La5Se4S (110) (I4/mmm), 12.0 Å thick film
functional: DFT-LDA
calculated band gap: 0.0 eV

InSrBa (110) (F-43m), 14.4 Å thick film
functional: r²SCAN
density of states N(E) averaged over approximately EF ± 0.2 eV: 1.465 states/eV per atom

AlInN2 (P4/mmm)
functional: vdW-DF3-opt2
V/N: 11 Å³/atom

manganese dioxide, (001) slab, thickness ≈ 10 Å, Se substituted for the outermost O
functional: GGA-PBEsol
net spin moment: 1.0 μB per atom

Al3InSb4 (I-42m), arsenic dopant on an antimony site, As doping level: 6.25%
functional: HSE
calculated widest band gap in the vicinity of the Fermi level: 1.470 eV
calculated gap between the highest occupied and lowest unoccupied levels: 1.470 eV

Ge2Si3 (001) (C2/c), 6.2 Å thick hydrogen-passivated film
functional: WC
ionization potential: 5.1 eV

La6CaTe8 (I4/mmm), neutral lanthanum vacancy, 30-site supercell
functional: r²SCAN
remark: doubtful
density of states N(E) averaged over approximately EF ± 0.4 eV: 0.329 states/eV per atom

Mn2PbI6 (C2/m), nanosheet, 1-layer
functional: r2SCAN+rVV10
net spin moment: 1.1 μB per atom

Ba2NiF6 (P-3m1)
functional: r²SCAN
elastic stiffness constant C44: 37.97 GPa
highest spin moment of any atom: 1.745 μB
Voigt-Reuss-Hill Poisson ratio ν_VRH: 0.300
longitudinal sound velocity vl (polycrystalline): 4.768 km/s
aggregate shear-wave velocity VS: 2.549 km/s
Debye temperature derived from elastic moduli: 349.2 K
experimental value: Ba2NiF6 (tetragonal, I4/mmm): ordered moment = 1.9 μB (for Ni, 4.2 K)

CaSr2I6, neutral calcium vacancy in a sheet, 45-site supercell
functional: HISS
ionization potential: 7.5 eV

Cd4HgS5 (Imm2), (100) surface, 8.3 Å film
functional: MS2
calculated band gap: 1.7 eV

AgLiCl2 (P-4m2)
functional: HSE
calculated widest band gap in the vicinity of the Fermi level: 4.066 eV
calculated gap between the highest occupied and lowest unoccupied levels: 4.066 eV